Crystal & Case & Functional & Remark & q (E$_{VBM}$ ≤ E$_{F}$ ≤ E$_{CBM}$, In$_{0.5}$Ga$_{0.5}$As) [e] \\
\hline
interstitial O in the near-interface region of the Al$_{2}$O$_{3}$/As-terminated In$_{0.5}$Ga$_{0.5}$As(001) system & 5.2 Å into the amorphous Al2O3 from interface 2, the lower As-terminated (001) face of In0.5Ga0.5As against Al2O3, bonded to 3 Al at charge -2 & HISS & one site in one model; shallow levels aren't counted & -2 \\